Calculated properties

When Co replacing Ti at the (113) twin boundary in C54-phase TiSi2 (substituted atom: Ti, distance to boundary plane: 3.5 Å, area per solute: 0.72 nm², axis convention: a < b < c) is calculated with DFT-r2SCAN (remark: not checked against measurements), the segregation energy from a substitutional site in bulk TiSi2 (negative if bound) is -0.35 eV.